Compound; Symmetry; System; Functional; Length of the most stretched Si–N bond at 0% biaxial strain [Å]; Length of the most stretched Si–N bond at 0.8% biaxial strain [Å]; Length of the most stretched Si–N bond at 2% biaxial strain [Å]; Length of the most stretched Si–N bond at 4% biaxial strain [Å]; Length of the most stretched Si–N bond at 6% biaxial strain [Å]; Length of the most stretched Si–N bond at 8% biaxial strain [Å]
Si3N4; P63/m; β-Si3N4-type structure, in biaxial tension in (11-20), equal strains in the plane, free along its normal; DFT (r2SCAN); 1.735; 1.746; 1.763; 1.793; 1.823; 1.856